Formula	System	Functional	Remark	Result
the reaction Ni(CH2CHCH2)(CH2CHCH)* → Ni(CH2CHCH2)* + CH2CHCH* on Ni/Si-terminated NiSi(010) (axes b < a < c)	-	optB88-vdW//rev-vdW-DF2	this method puts whole depositions too far uphill	ΔE$_{rxn}$ (species adsorbed separately) -0.84 eV
amorphous Hf$_2$Si$_2$O$_5$N$_2$ network	reaction Hf-O + HCl → Hf-Cl + H-O of one molecule with one Hf-O bond, 3-bond average, typical sites	PBE0-D3(BJ) on r²SCAN+rVV10 geometries	the same calculation in r2SCAN+rVV10 missed its lab check on reaction energies; a learned potential made the glass; the search is unsure in glasses with a metal; many such bonds gave no path; at some sites the attacked bond doesn't fully break; at some sites it includes a lasting rearrangement of the glass	energy of reaction from the separated gas molecule and glass, negative when energetically favored -0.03 eV
surface reaction Si$_3$H$_8$* + Br* → SiH$_3$SiH$_2$SiH$_2$* + HBr* on an Si/Ti-terminated C54-TiSi$_2$(131) slab in the a < b < c axis setting	-	optB88-vdW//rev-vdW-DF2	not checked against measurements; a bond is so stretched that an adsorbate may be little more than its pieces	ΔE$_{rxn}$ (species adsorbed separately) 1.05 eV
CNH$_2$* → NH$_2$* + C* over the Si-terminated HfSi(210) surface, axes b < c < a	-	optB88-vdW//rev-vdW-DF2	not checked against measurements; the surface itself rearranges	ΔE$_{rxn}$ (species adsorbed separately) -0.06 eV